With r2SCAN, we obtain for VCrMnO4 [Imma] a computed smallest valence-to-conduction band separation at the same k-point of 0.77 eV.